{"formula": "CrPaCl6", "sg": "C2/m", "xc": "HSE06", "theoretical band gap [eV]": 2.78}
{"formula": "KPuSn2Cl8", "sg": "P-1", "xc": "r2SCAN+rVV10", "theoretical band gap [eV]": 1.09}
{"formula": "trigonal AmAgZnP₂", "sg": "P3m1", "xc": "r2SCAN", "local magnetic moment on Am [μB]": 6.07, "local magnetic moment on Ag [μB]": -0.06}
{"formula": "K2MoI4Cl2", "sg": "C2/m", "xc": "r2SCAN+U+rVV10", "effective density of states in the valence band at 300 K [per cm³]": 2.4e+19, "energy separation to the next valence band of the same spin [eV]": 0.29, "absolute VBM↑–VBM↓ separation [eV]": 0.05}